First-principles data

[PET-MAD-S 1.6 (machine-learned potential)] Ag2CaS2 (P-3m1, trigonal): bulk modulus K = 61 GPa
[SevenNet-0 (machine-learned potential)] AgLuSrSe3 (Cmcm, orthorhombic): bulk modulus K = 45 GPa
[PET-OMat-S (machine-learned potential)] Hg3Mn5S8 (P3m1, trigonal) (remark: not the ground state): bulk modulus K = 56 GPa
[GGA-PBEsol] CsCuS (Cmcm): bulk modulus K = 18 GPa
[HISS+SOC] ordered LaOBr0.25Cl0.25I0.5 (I4mm, tetragonal): bulk modulus K = 23 GPa
[SevenNet-0 (machine-learned potential)] Zn2SiO4 (Cmmm): bulk modulus K = 161 GPa
[GGA-PBEsol] ordered Cs0.75Na0.25Au (Pm-3m, cubic): bulk modulus K = 11 GPa
[PET-OMAD-S (machine-learned potential)] Mo6NbV (Amm2, orthorhombic): bulk modulus K = 236 GPa